[PBEsol on HSE06 geometries] zinc-blende gallium(III) phosphide, Os_Ga defect, charge 0, spin 1/2, about C3v symmetry, nucleus: Ga with 4 P at 2.36 to 2.37 Å, 3.93 Å from the atom with the most spin, mean of 3 alike (remark: the isotropic part lacks core polarization): ⁶⁹Ga isotropic hyperfine coupling = 216 MHz, ⁶⁹Ga anisotropic hyperfine parameter b (A∥ = a + 2b) = 8.15 MHz
[PBEsol on HSE06 geometries] zinc-blende gallium(III) arsenide, (N_As + Ga_As) complex, charge -1, spin 1/2, about C1 symmetry, nucleus: Ga with 3 As at 2.44 to 2.48 Å and 1 Ga at 2.50 Å, 2.5 Å from the atom with the most spin (remark: the isotropic part lacks core polarization): ⁶⁹Ga isotropic hyperfine coupling = 377 MHz, ⁶⁹Ga anisotropic hyperfine parameter b (A∥ = a + 2b) = 43.0 MHz